First-principles data

r²SCAN+rVV10 gives a surface Co atom (bonded to 9 Co, and to C and N of the adsorbate; 0.1 Å below the adsorbate-free surface's top heavy atom) beside intact adsorbed benzotriazole on bare (0001)-oriented cobalt surface (adsorbate coverage of 1.19 per nm²) a min. Co-Co bond distance of 2.34 Å, an upper end of the Co–Co bond-length range of 2.56 Å, a bond length between surface Co and adsorbate C of 2.09 Å and a bond length between surface Co and adsorbate N of 2.34 Å.